Computed values

At the harmonic transition-state theory on optB88-vdW//rev-vdW-DF2 level, the reaction P2* → 2 P* on Ru/Si-terminated CsCl-type RuSi(110) (remark: the same calculation in rev-vdW-DF2 missed its lab check on barriers) shows a 200 °C forward rate constant, log10(k/s⁻¹) of 8.3, a 300 °C forward rate constant, log10(k/s⁻¹) of 9.1, a 400 °C forward rate constant, log10(k/s⁻¹) of 9.6 and a common logarithm of the rate constant of the back reaction in s⁻¹ per site, at 300 °C and unit coverages of 9.1.

According to r2SCAN+rVV10, atomic Cu on a single PtSe₂ sheet (1T polytype, isolated adatom) (remark: may depend on the cell and k-mesh) has a nearest Se neighbor distance in the transition-state geometry of the most favorable hop of 2.29 Å, a saddle-point height over the outermost atom of the clean surface, lowest-energy hopping path of 1.35 Å, an atoms-in-molecules (AIM) charge at the saddle point of the minimum-barrier hop of 0.37 e and a magnitude of the adatom's Hirshfeld spin moment at the transition state of the lowest-barrier hop of 0.00 Bohr magnetons.

At the r2SCAN level, Rh divacancy in Rh [Fm-3m] (remark: not checked against measurements) shows a migration volume of 0.1 Å^3, a Vineyard attempt frequency of 14 THz and a modulus of the transition state's imaginary vibrational frequency of 1.5 THz.

At the HISS level, a Si–vacancy defect pair (Si_{Ga}–V_{O}) in InGaZnO₄ [P2/m] (with its cations ordered, on the O site with 2 Ga + 2 Zn neighbours at a mean 1.99 Å, net spin 1 μB at charge +2 and 0 μB at charge +1, in a metastable form at charge +2) (remark: one charge is never the lowest (negative U); the pair isn't bound at some charges; such values missed their lab check) shows a reorganisation energy λ for q = +2, starting at the q = +1 equilibrium geometry of 1.48 eV, a Huang–Rhys S of the final charge state +2 after a vertical transition at the geometry of charge state +1 of 70, an effective phonon energy ħΩ in charge state +2, along the +2/+1 configuration coordinate of 18 meV, a reorganisation energy λ for q = +1, starting at the q = +2 equilibrium geometry of 1.34 eV, a Huang–Rhys S of the final charge state +1 after a vertical transition at the geometry of charge state +2 of 55 and an effective phonon energy ħΩ in charge state +1, along the +2/+1 configuration coordinate of 21 meV.

At the HSE06 on r2SCAN+rVV10 geometries level, Sn-doped SrTiO₃ perovskite (3 Sn replacing Ti per 8 f.u.) (one quasi-random cell, stress-free, space group P1) (remark: not checked against measurements) shows a calculated energy band gap of 3.7 eV.

According to DD-r2SCAN, interstitial Pt (Ptᵢ) in corundum (Al₂O₃) (in its lowest form at each charge) (remark: not checked against measurements) has a lowest principal value of the force dipole tensor at defect charge q = 0 (positive when it dilates the crystal) of 33.4 eV, a middle principal value of the elastic dipole tensor Pij at q = 0 (positive = expands the crystal) of 38.1 eV and a largest principal value of the elastic dipole tensor in charge state 0 (positive for lattice expansion) of 50.9 eV.

At the transition-state theory with Eckart tunneling on ωB97M-V//ωB97X-D3(BJ) (ωB97X-V for some structures) level, the homogeneous gas-phase silylation step MoOF₄ + SiH₄ → MoO(SiH₃)F₃ + HF (remark: not checked against measurements) shows a log10(k∞/cm³ molecule⁻¹ s⁻¹) at 100 °C of -38.9, a log10(k∞/cm³ molecule⁻¹ s⁻¹) at 200 °C of -33.4, a log10(k∞/cm³ molecule⁻¹ s⁻¹) at 300 °C of -29.7 and a log10(k∞/cm³ molecule⁻¹ s⁻¹) at 400 °C of -27.0.

At the HSE06//r2SCAN+rVV10 level, the removal of one surface atom as NH3(g) on initially bare AlN(10-10), after adsorbing 3.2 HF per nm² (0.93 nm² cell) (remark: not checked against measurements; an upper bound) shows a removal energy at the easiest site found, with any ligands taken from the surface of 6.05 eV.

At the r2SCAN level, the Mo vacancy on Mo/Si-terminated A15 Mo3Si(100) (ideal cut, lowest-energy termination) (remark: not checked against measurements) shows a Vineyard attempt frequency (along the slower of two perpendicular surface axes) of 20 THz and a magnitude of the saddle's imaginary frequency (along the slower of two perpendicular surface axes) of 3.0 THz.

According to r2SCAN with HSE06 band edges, a substitutional Mo impurity at the Ge site (Mo_{Ge}) in α-quartz GeO₂ [P3₁21] (remark: a further charge may be stable) has a max. stable charge state q of 2 e and a lower end of the stable charge-state range of 0.00 e.

According to ωB97X-D3(BJ), the transition state of the gas-phase protolysis SiH(CH3)3 + CH3OH → Si(CH3)3(OCH3) + H2 (singlet path) has a H–H distance of the bond being formed of 1.19 Å and a Mayer bond-order index for the developing H-H bond of 0.34.

At the scalar-relativistic CCSD(T) level, a pair of neutral Y and Zr atoms in vacuum (lowest electronic state found, head-on collision, by centre-of-mass energy) (remark: not checked against measurements) shows a r_min at 1000 eV of 0.648 Å.